First-principles data

[hybrid DFT (HSE06)] cubic MgY3N (Pm-3m), in the unit cell of MgSc3N: computed band-gap energy = 0.0 eV
[HSE06+D3(BJ)] 3R-TaS2 (R3m), -1% biaxial strain in the (0001) plane: computed band-gap energy = 0.0 eV
[hybrid DFT (HSE06)] orthorhombic PdSe2F (C2221), uniaxial strain ε = +1% along [100]: computed band-gap energy = 0.0 eV
[hybrid DFT (HSE06)] monoclinic Ga4N3P (Cm), in the unit cell of Al4N3P: computed band-gap energy = 0.8 eV